First-principles data

SrSnS3 [Pnma] (same cell size and shape as CaSnS3) was studied in PBEsol, where its calculated minimum direct band gap equals 1.078 eV.